Computed values

## AlNb2TaCN3 (Pmm2, no. 25)
LAK results
remark: doubtful: it includes the strain energy of another functional's geometry
Nb3AlCN3–Ta3AlCN3 mixing energy (Pmm2 endmembers as reference): 13.70 meV atom⁻¹